Calculated properties

Compound & Symmetry & System & Theory & Remark & Stable q (core site, E$_{F}$ − E$_{V}$ = E$_{g}$/2) [e] & Most stable charge state in the bulk with the Fermi level at mid-gap [e] & Core-site defect level (+1/0) above bulk E$_{v}$ [eV] & ε(+3/+1) − E$_{VBM}$ in the bulk [eV] & ε(+1/0) − E$_{VBM}$ in the bulk [eV] & ε(0/-1) − E$_{VBM}$ in the bulk [eV] \\
\hline
silicon carbide (SiC) & P6$_{3}$mc, No. 186 & F_C at the C core of the Frank partial bounding an intrinsic stacking fault, 4H polytype, b = 1/4[0001], line direction ⟨11-20⟩, fault plane (0001), lowest-energy core found, one defect every 12.3 Å along the line & HSE06 on r2SCAN geometries & not checked against measurements & 1 & 1 & 1.64 & 1.12 & 2.88 & 3.02 \\